DFT results

Y4P2O3 in P-6m2, No. 187 by MACE-MPA-0 (machine-learned potential) → Hill shear modulus 36.49 GPa, Young's modulus (Voigt–Reuss–Hill average) 98.11 GPa, elastic stiffness constant C11 162.9 GPa, elastic stiffness constant C12 75.74 GPa, elastic stiffness constant C13 72.16 GPa, elastic stiffness constant C33 179.6 GPa